Simulation summary

amorphous InGaZnO4 surface with 6.9 OH groups per square nanometer, reaction O-H* + GaMe3 → O-GaMe2* + CH4 (first ligand exchange), 1.16 nm² supercell | HSE06-D3(BJ)//r2SCAN+rVV10 (remark: one patch of a glass that a learned potential made) | lowest unoccupied level of the slab (after the step, with any gaseous product gone, relative to vacuum): -3.87 eV